Computed values

Calculations on HfMn2P2 in I4/mmm with DFT-LDA yield a density of states N(E) averaged over approximately E_F ± 0.2 eV of 0.701 states/eV per atom.